Calculated properties

Formula  Symmetry  Method  Remark  Density of states within about 0.2 eV of the Fermi level [states/eV per atom]  Spin polarisation near the Fermi level [%]  Largest spin moment on one atom [μB]
ordered MnS0.25Te0.75  R3m, no. 160  BLYP  not the ground state  0.683  -58.59  4.355